DFT results

formula & case & method & minimum nonbonded I(ads)···Ru(surf) distance [Å] & maximum adsorption-induced Si–H bond length change [Å] & maximum adsorption-induced I–Si bond length change [Å] \\
\hline
SiH2I2/H(1 ML, fcc)/Ru(0001) & molecular adsorption, coverage 0.99 nm⁻² & r2SCAN+rVV10 & 4.11 & 0.004 & 0.004 \\